r2SCAN+rVV10 run on Co5Al4Ge in P4/mmm, -0.5% uniaxial strain along [001] finished: density of states within about 0.2 eV of the Fermi level = 0.362 states/eV per atom, spin polarisation near the Fermi level = 54.41 %, largest spin moment on one atom = 0.778 μB
optB88-vdW run on AuIn2Cu2Sb in R-3m finished: density of states within about 0.2 eV of the Fermi level = 0.316 states/eV per atom
HSE06 run on Zn3Ag in Cmmm finished: density of states within about 0.2 eV of the Fermi level = 0.212 states/eV per atom, mean Fermi velocity = 12.30 10⁵ m/s
optB88-vdW run on SrNi3Si2 in P6/mmm finished: density of states within about 0.2 eV of the Fermi level = 0.670 states/eV per atom
PBEsol run on ZrMgSi in P-6m2 finished: density of states within about 0.2 eV of the Fermi level = 0.380 states/eV per atom, mean Fermi velocity = 5.518 10⁵ m/s, shear modulus (Hill average) = 43.55 GPa, Young's modulus (Hill average) = 113.5 GPa, elastic constant C11 = 180.2 GPa, elastic constant C12 = 70.08 GPa
PBEsol run on B2 MnPd, -2.4% (001) biaxial strain (remark: not the ground state) finished: density of states within about 0.2 eV of the Fermi level = 0.522 states/eV per atom, mean Fermi velocity = 4.908 10⁵ m/s, spin polarisation near the Fermi level = -51.98 %, largest spin moment on one atom = 3.974 μB, mean in-plane stress, positive in tension = 1.265 GPa; vs experiment: unstrained MnPd (CuAuI type, P4/mmm): ordered moment 4.4 μB (for Mn, 298 K, neutron diffraction)
MS2 run on Ca2ZnNi2 in Immm finished: density of states within about 0.2 eV of the Fermi level = 0.495 states/eV per atom
AM05 run on Zr2CdC in P63/mmc finished: density of states within about 0.2 eV of the Fermi level = 0.697 states/eV per atom
LDA run on Ti5Ir in Cmmm finished: density of states within about 0.2 eV of the Fermi level = 1.400 states/eV per atom
LDA+U+SOC run on ErPtBi in F-43m (remark: doubtful: the cells may be in different spin or electronic states, so their differences needn't come from the stated change) finished: density of states within about 0.2 eV of the Fermi level = 1.021 states/eV per atom, largest orbital moment on one atom, in size = 4.859 μB
HSE06 run on Pd4Ni in I4/mmm, -1% strain applied along the [110] axis finished: density of states within about 0.2 eV of the Fermi level = 0.475 states/eV per atom, spin polarisation near the Fermi level = -58.79 %, largest spin moment on one atom = 1.366 μB, energy relative to the unstrained cell = 0.392 meV/atom, uniaxial stress, positive in tension = -0.845 GPa
PBEsol run on MoIr3 in Pm-3m finished: density of states within about 0.2 eV of the Fermi level = 0.773 states/eV per atom, mean Fermi velocity = 4.778 10⁵ m/s, Drude plasma energy (mean over directions) = 6.327 eV, resistivity times mean free path, ρλ (mean over directions) = 7.285 10⁻¹⁶ Ω m²
PBEsol run on TiNi in P4/nmm finished: density of states within about 0.2 eV of the Fermi level = 1.234 states/eV per atom, mean Fermi velocity = 1.973 10⁵ m/s
vdW-DF-cx run on La2AuAg3 in Pmm2, at 4 GPa finished: density of states within about 0.2 eV of the Fermi level = 0.920 states/eV per atom
rVV10 run on PtPdSe4 in C2/m, -0.75% (100) biaxial strain finished: density of states within about 0.2 eV of the Fermi level = 0.372 states/eV per atom, energy relative to the unstrained cell = 1.111 meV/atom, mean in-plane stress, positive in tension = -1.094 GPa
LDA run on Au3Si in I4/mcm finished: density of states within about 0.2 eV of the Fermi level = 0.451 states/eV per atom
r2SCAN+rVV10 run on TaIrRhNi in Pmmm finished: density of states within about 0.2 eV of the Fermi level = 0.776 states/eV per atom, mean Fermi velocity = 2.893 10⁵ m/s
HSE06 run on Ni8Sn in I4/mmm, -3% (001) biaxial strain finished: density of states within about 0.2 eV of the Fermi level = 0.305 states/eV per atom, spin polarisation near the Fermi level = -16.07 %, largest spin moment on one atom = 0.830 μB
HSE06 run on IrCu8 in I4/mmm, -1.5% uniaxial strain along [110] finished: density of states within about 0.2 eV of the Fermi level = 0.282 states/eV per atom, energy relative to the unstrained cell = 0.571 meV/atom, uniaxial stress, positive in tension = -0.922 GPa
MS1 run on CaLaIrZn in Amm2 finished: density of states within about 0.2 eV of the Fermi level = 0.645 states/eV per atom, mean Fermi velocity = 3.585 10⁵ m/s
AM05 run on Sc3Au2Zn in P4/mmm finished: density of states within about 0.2 eV of the Fermi level = 0.795 states/eV per atom
r²SCAN run on V2Nb2CN3 in P4mm finished: density of states within about 0.2 eV of the Fermi level = 0.708 states/eV per atom
r²SCAN run on La2Rh6BC in Fm-3m finished: density of states within about 0.2 eV of the Fermi level = 0.504 states/eV per atom, shear modulus (Hill average) = 60.75 GPa, Young's modulus (Hill average) = 164.2 GPa, elastic constant C11 = 289.3 GPa, elastic constant C12 = 131.1 GPa, elastic constant C44 = 50.87 GPa
r²SCAN run on RhCo4 in R-3m finished: density of states within about 0.2 eV of the Fermi level = 0.886 states/eV per atom, spin polarisation near the Fermi level = -67.92 %, largest spin moment on one atom = 2.038 μB
rev-vdW-DF2 run on Hf2Se3Te in Cm finished: density of states within about 0.2 eV of the Fermi level = 0.088 states/eV per atom
MS2 run on YZrPtPd in F-43m finished: density of states within about 0.2 eV of the Fermi level = 0.805 states/eV per atom, mean Fermi velocity = 4.459 10⁵ m/s
HISS+SOC run on W3MoN4 in Pm finished: density of states within about 0.2 eV of the Fermi level = 0.535 states/eV per atom
r2SCAN-L run on YTiN2 in R-3m finished: density of states within about 0.2 eV of the Fermi level = 0.345 states/eV per atom, mean Fermi velocity = 5.453 10⁵ m/s
rev-vdW-DF2 run on Ni2CuAl in I4/mmm, +0.5% (001) biaxial strain finished: density of states within about 0.2 eV of the Fermi level = 0.318 states/eV per atom, mean Fermi velocity = 6.943 10⁵ m/s, energy relative to the unstrained cell = 0.177 meV/atom, mean in-plane stress, positive in tension = 0.684 GPa
revTPSS run on TiRhPt in P63/mmc finished: density of states within about 0.2 eV of the Fermi level = 0.738 states/eV per atom
PBEsol run on CdGaBiTe in R3m finished: density of states within about 0.2 eV of the Fermi level = 0.043 states/eV per atom, shear modulus (Hill average) = 17.70 GPa, Young's modulus (Hill average) = 46.43 GPa, elastic constant C11 = 66.90 GPa, elastic constant C12 = 29.17 GPa, elastic constant C13 = 24.69 GPa
optB86b-vdW run on WMo2 in Fd-3m, on the lattice of WCr2 finished: density of states within about 0.2 eV of the Fermi level = 0.950 states/eV per atom